Task: estimate the HSE06 hybrid DFT result for tin at a substitutional site paired with indium at a substitutional site (SnSi–InSi) in silicon-I (charge 0, spin 1/2, about C3v symmetry, nucleus: Sn with 3 Si at 2.52 Å and 1 In at 2.80 Å, part of the defect and with the most spin).
Answer: ∫(ρ↑ − ρ↓) dV over the atom's Voronoi cell 0.263 electrons, integrated s spin density inside the atomic PAW sphere 0.009 electrons, integrated p spin density inside the atomic PAW sphere 0.164 electrons and d-orbital spin population in the atom's PAW sphere 0.004 electrons